Computed values

| crystal | symmetry | functional | remark | net spin moment [μB per atom] |
|---|---|---|---|---|
| Na6PdPb2 | R-3m | r2SCAN meta-GGA | - | 0.00 |
| MnCrTeO6 | P21212 | r2SCAN+U+rVV10 | - | 0.00 |
| Bi7Cu16SeO32 | C2 | r2SCAN+U | the magnetic order is undecided | 0.05 |
| LuPt2Si | Pnma | DFT (PBEsol) | - | 0.00 |
| Ca6VO8 | Fm-3m | r2SCAN meta-GGA | the magnetic order is undecided | 0.00 |
| KMo3Te3 | P63/m | r2SCAN+rVV10 | - | 0.00 |
| Cd3BeSe4 | P-43m | HSE06+D3 | - | 0.00 |
| W2Mo | Fd-3m | r2SCAN meta-GGA | the magnetic order is undecided | 0.26 |